Computed values

SnO, sheet, -3% uniaxial strain along a shortest lattice vector by DFT (LDA) → E_vac − E_CBM 2.75 eV